Calculated properties

dissociation of gas-phase AsClBr⁺ into AsBr⁺ and Cl by ωB97M-V//ωB97X-D3(BJ) (remark: not checked against measurements) → dissociation energy (T = 0 K) 3.34 eV
one C atom on free-standing monolayer h-BN with a single B vacancy by rev-vdW-DF2 on r²SCAN+rVV10 geometries (remark: r2SCAN+rVV10 missed the one such barrier measured; only between two bound sites, not for getting free; partly strain, at r2SCAN+rVV10's lattice constant) → activation energy for crossing the sheet from the site where it lands 0.02 eV
hydroxylated α-Al2O3(0001), with 15.3 bridging OH per nm², C atom (bonded to 3 H and In; one of 3 alike) of intact adsorbed InMe3, coverage 0.73 per nm² by PBEsol ΔSCF on r²SCAN+rVV10 geometries (remark: its lab check passed, but had no case like this) → C 1s binding energy (referenced to the vacuum level of the adsorbate-free surface, calibrated to one measured line) 288.04 eV
an extra Cs atom in amorphous InGaZnO4, charge +1, mean over cells by DFT (r2SCAN) (remark: a learned potential made the glass) → Bader charge of Cs at the start of migration 0.82 e, net spin moment at the initial site of the migration path 0 μ_B, d_NN(Cs) in the initial state of migration 2.74 angstrom, strain energy of the amorphous host at the initial state of the hop 1.76 eV
dissociation of adsorbed SiF2CH3 into adsorbed SiFCH3 and F on the Co/Si-terminated CoSi(100) surface by RPBE//rev-vdW-DF2 (remark: no saddle was found on the path; the top lies below the separated reactants or products) → barrier along the proposed path, relative to the adsorbed reactant 0.39 eV
aqueous [Ni(C2O4)(H2O)4], octahedral, triplet, ligand bound by 2 carboxyl O; ligand, in any protonation state: oxalate by B3LYP-D4/C-PCM with 12 explicit outer waters → mean coordination bond length ⟨Ni–O(carboxyl)⟩ 2.048 angstrom, average Ni–O distance to the coordinated water molecules 2.108 angstrom, number of hydrogen bonds donated to outer-sphere water molecules 7, count of accepted hydrogen bonds from outer-sphere water 8
CH3CH(CH3)CH2CH(CH3)CH3 adsorbed on Ru(10-15) by rev-vdW-DF2 → ZPE change on adsorption -0.06 eV, sum of net atomic Bader charges over the adsorbate 0.04 e, ΔΦ (after minus before adsorption) at one adsorbate per 1.35 nm² -0.97 eV, highest harmonic vibrational frequency of the adsorbate 3013 1/cm
amorphous Ga-Zn-O with Ga:Zn = 1:2, Zn atom (with a share of the trapped electrons; neighbours O at 2.00, 2.01 and 2.04 Å; nearest metal Ga at 2.36 Å; 4.55 Å from the defect) at interstitial H (charge -1; as a hydroxyl; nearest metals Ga at 2.3 Å, Ga at 2.5 Å, Ga at 2.6 Å, Zn at 3.1 Å and Zn at 3.1 Å) by DFT (r2SCAN) (remark: not checked against measurements; a learned potential made the glass; metals trap two of the electrons, and in HSE06 such forms are almost never as stable as charge +1; without the cell's charged background, about 0.2 eV higher per unit of positive charge; with the core hole its sign may differ) → initial-state ΔBE(Zn 1s) vs. the Zn mean in the defect-free film 0.22 eV, initial-state ΔBE(Zn 1s) vs. the same atom without the defect -0.17 eV
(2×2)-O_fcc/Ir(111) at θ_O = 0.25, Cl atom (bonded to B, and to Ir of the surface; one of 2 alike) of intact adsorbed BCl3, at a coverage of 0.98/nm² by PBEsol ΔSCF on r²SCAN+rVV10 geometries (remark: its lab check passed, but had no case like this; partly dissociated, with a bond stretched by over 18%; a bond of the surface opens) → Cl 2p3/2 core-electron binding energy (CEBE) from E_F on a scale anchored to one measured line 198.20 eV
substitutional Cl at the O site in a-InGaZnO with In:Ga:Zn = 1:3:2, O site, original bond lengths 1.82 Å (Ga) and 1.99, 2.00, 2.02 Å (Zn), Fermi energy at the CBM, relative to ½Cl2 and ½O2 by DFT (r2SCAN) (remark: a learned potential made the glass; not checked against measurements; one site in one model; includes a lasting rearrangement of the glass) → formation energy of the defect in the -1 charge state 2.91 eV
bare (111)-oriented rhodium surface, N atom (in C2H6N; bonded to 2 C, and to 2 Rh of the surface) of reacted Sn(NMe2)4 (split into C6H18N3Sn (on Rh) and C2H6N (on Rh)), at a coverage of 1.01/nm² by r²SCAN+rVV10 (remark: other products may be lower) → d_min(N–C) 1.46 angstrom, largest bonded N–C distance 1.47 angstrom, minimum adsorbate–substrate bond length d(N–Rh) 2.07 angstrom, maximum N–Rh bond distance to the substrate 2.14 angstrom, perpendicular height above the outermost heavy atom of the adsorbate-free substrate 1.8 angstrom
zinc-blende gallium arsenide (F-43m), fluorine substituting for arsenic (F_{As}), charge state +2, off-center F, free-carrier scattering neglected, defect concentration 1×10²⁰ cm⁻³ by HSE06 (partly with r²SCAN force constants) + T-matrix and Boltzmann transport (remark: the same calculation in r2SCAN missed its lab check on dopants that give free carriers) → κ_lat at 300 K with the defects modeled as pure mass disorder 39.9 W/(m·K)
the gas-phase dissociative ionization e⁻ + SiHMe(OEt)2 → SiMe(OEt)2 + H⁺ + 2 e⁻ by PBE0-D3(BJ)//ωB97X-D3(BJ) (remark: not checked against measurements) → thermodynamic threshold energy at 0 K 17.47 eV
molybdenum disilicide (I4/mmm), freestanding 1.17-nm-thick (001)-oriented thin film, 9-atomic-layer slab, both surfaces Si-terminated, unrelaxed spacing of 1.29 Å to the subsurface Mo layer, ordered O adlayer (9.7 atoms/nm²) on the top surface, T = 300 K, transport along [110] by PBEsol on rescaled r²SCAN geometries (remark: not checked against measurements; partly reconstructed from the ideal cut) → ballistic conductance per unit width 3.46 G₀/nm, Sharvin conductance per unit cross section G_Sh/A 0.229 ×10¹⁵ S/m², per-area ballistic conductance ratio (G/A)/(G/A)_bulk 1.89, conductivity normalised by its bulk value at the same constant τ 1.33, ballistic conductance ratio G/G_clean (same crystallographic direction) 0.883
gas-phase reaction Ru(cyclo[CHCHCHCHN])(EtCp) + Si(OH)4 → Ru(OSi(OH)3)(EtCp) + cyclo[CHCHCHCHNH], second reactant: a molecular model of a silanol, in a model with no Si-H; surface modeled: silica by PBE0-D3(BJ)//ωB97X-D3(BJ) (remark: not checked against measurements; the saddle lies below the separated products) → enthalpy of the singlet transition state relative to the separated reactants at 298 K 80.8 kJ mol⁻¹
adsorbate-free Ru(0001) against model SiOCH (methylated a-SiO2, 2.8 Si-bound CH3 and 1.4 OH per square nanometre), initial uptake of (2,4-dimethylpentadienyl)(ethylcyclopentadienyl)ruthenium after the inhibitor 3-hexyne (100 Pa; a layer with a one-molecule gap in each cell wherever it stays), at 10 Pa precursor by transition-state theory on r²SCAN+rVV10 (no better than guessing on published processes) (remark: this method missed its lab check on sticking probabilities; first steps on ideal surfaces, not a film's selectivity; one patch of a glass that a learned potential made; the limits are for a further step that takes 1 s or no time; the slab may have a lower form; this approach missed its lab check on selectivity; uptake on Ru(0001) is rough; uptake on SiOCH may be too low) → lower limit of the common logarithm of the Ru(0001)-to-SiOCH uptake-rate ratio at 150 °C 0.8, upper estimate of log10 of the uptake rate on Ru(0001) relative to SiOCH at 150 °C 2.3
Mo_3 cluster on low-cristobalite SiO2(101) with 4.9 single silanol groups per square nanometre, unreacted on the surface by DFT (PBEsol) (remark: the same calculation in r2SCAN+rVV10 missed its lab check; rests on an intact structure that is metastable against reacting with the surface; the flat form isn't level) → energy of the heaped or upright form less the flat-lying form 0.34 eV
aqueous [Pt(OH)2(H2O)4]²⁺, octahedral, singlet by B3LYP-D4/C-PCM with no outer waters → largest harmonic wavenumber 3746 1/cm
polar orthorhombic (Pca21) HfO2 with uncompensated vacancies on 1.56% of the O sites, stress-free, Hf32O63 cell by r²SCAN+rVV10 → density (ρ) 10.559 g/cm3, effective polar phonon frequency 314 1/cm
redox pair [Ti(OH)3(H2O)3]⁺/[Ti(OH)3(H2O)3]⁰ (aqueous, n = 1) by ωB97M-V/SMD//B3LYP-D4 with no outer waters and a literature proton hydration energy (remark: this method missed its lab check; the method's mean absolute error on like measurements is 0.49 V) → standard-state reduction potential referenced to SHE -0.48 V
reaction of the SiGe oxide model cluster Ge(OH)3-OSiH3 with HF and H3O⁺ in water that breaks the Ge–O bond, with 3 extra water molecules treated explicitly, 1 mol L⁻¹ preassembled etchant, via an associative pathway by PBE0-D3(BJ)/SMD//B3LYP-D4 (remark: this method missed its lab check) → ΔG‡(25 °C, largest rise from reactants or any earlier minimum) 40.8 kJ mol⁻¹, per-bond log10 TST rate (rate in s⁻¹) for 1 M preassociated etchant at T = 25 °C 5.6
an O vacancy with added H near the interface of amorphous Al2O3 on amorphous InGaZnO4, 5.1 Å into the amorphous Al2O3 from interface 1 by TASK (remark: one site in one model; shallow levels aren't counted; the passivant doesn't stay bonded at the defect) → stable charge state at the a-InGaZnO4 VBM 3 e, stable defect charge for the Fermi level at the bottom of the conduction band of amorphous InGaZnO4 1 e
bare Mo(110), tricarbonyl(cycloheptatriene)molybdenum adsorbed on a full inhibitor layer of bis(dimethylamino)dimethylsilane (bound by SiMe2(NMe2)2 → SiC6H17N2* + ½ H2; 2.0 per nm²), less one molecule per cell,, 1.54 nm² cell, gas at 10 Pa by transition-state theory on r²SCAN+rVV10 (remark: not checked against measurements; the adsorbed molecule has taken so much charge that it has all but reacted; with estimated vibrations) → log10 θ_eq of the intact molecule at 250 °C, neglecting reactions 0.0
antipolar orthorhombic (Pbca) HfO2 doped with 6.25 cat.% Sr, charge-compensated by oxygen vacancies on 3.12% of the O sites, fully relaxed, single Hf30Sr2O62 SQS by r²SCAN+rVV10 → average Bader charge per Sr atom 1.60 e, average Bader charge per Hf atom 2.72 e, average Bader charge per O atom -1.37 e
a free-standing (110) film of 8 cation layers cut from monoclinic (P21/c) HfO2, with 3 × (O added as a peroxide) on each face per 38 Å² cell by r²SCAN+rVV10 (remark: not checked against measurements; rough) → singlet-to-triplet excitation energy 3.8 eV
wurtzite gallium nitride, antimony substituting for nitrogen (Sb_{N}), net spin moment: 1 μB for charge +3, 2 μB for charge +2 by DFT (r2SCAN) (remark: the spin is unsure; a lower electronic state was found; one charge would lose its carrier to a band; such barriers missed their lab check, and real ones can be far lower) → height of the crossing point above the initial-state minimum in the configuration coordinate diagram, hole capture at q = +2 0.64 eV
zirconium monobromide (R-3m) by optB88-vdW//rev-vdW-DF2 (remark: not checked against measurements; its phonons are doubtful) → Gibbs energy of formation, harmonic approximation, 200 °C, Br2 pressure 1 bar, from solid Zr -1.010 eV/atom, Gibbs energy of formation, harmonic approximation, 300 °C, Br2 pressure 1 bar, from solid Zr -0.965 eV/atom, Gibbs energy of formation, harmonic approximation, 400 °C, Br2 pressure 1 bar, from solid Zr -0.921 eV/atom
sulfur ad-atom on a free-standing TiS3 sheet one layer thick by r²SCAN+rVV10 → q at E_F = E_VBM + E_g/2 0.00 e
substrate-free Hf0.5Zr0.5O2 film with a thickness of 6 cation layers, cut parallel to the (110) plane of the polar Pca21 crystal, polar axis: c, ordering: alternate Hf and Zr planes, adsorbates: none by r²SCAN+rVV10 (remark: not checked against measurements) → average bond length in cation layer 1 from the surface (averaged over both surfaces) 2.068 angstrom, average bond length in cation layer 2 from the surface (averaged over both surfaces) 2.131 angstrom, average bond length in cation layer 3 from the surface (averaged over both surfaces) 2.136 angstrom
amorphous Ga-Zn-O with Ga:Zn = 5:1, O atom (bonded to 2 Ga and 1 Zn at 1.84 to 1.94 Å), quenched structure 2, no defects by HSE06 on r²SCAN geometries (remark: such values missed their lab check; a learned potential made the glass) → nuclear quadrupole coupling constant C_Q of ¹⁷O 4.34 MHz
tetragonal polymorph of Hf0.5Zr0.5O2 (P42/nmc), ε_xx = ε_yy = -2% referred to the polar phase's (101) plane, this phase's own lowest-energy orientation, one SQS realization, Hf16Zr16O64 by r²SCAN+rVV10 (remark: not checked against measurements) → min(a_pc, b_pc, c_pc) 4.939 angstrom, second-longest pseudocubic lattice parameter 5.090 angstrom, longest edge of the pseudocubic cell 5.206 angstrom
platinum (Fm-3m), H adatom on the (111) surface, H* in the middle of the terrace (CN = 2 to terrace Pt), one adsorbate per 8.3 Å step length, non-reconstructed (332) vicinal slab, 12.8 Å terraces, close-packed B-step with a triangular microfacet by DFT (PBEsol) (remark: not checked against measurements; on a coarse k-mesh; may be a saddle) → energy relative to the most stable mid-terrace site 0.07 eV